Formula  Space group  Case  Method  Result
double perovskite Sr2MgWO6  I4/m, tetragonal  Sr_{Mg}  r2SCAN with HSE06 band edges  number of unpaired electrons in the +1 charge state 1; number of unpaired electrons in the 0 charge state 0.00
O12 Sc6 Te1  R-3, rhombohedral  Sc_{Te}  r2SCAN with HSE06 band edges  number of unpaired electrons in the 0 charge state 1; number of unpaired electrons in the -1 charge state 0.00; number of unpaired electrons in the -2 charge state 1; number of unpaired electrons in the -3 charge state 0.00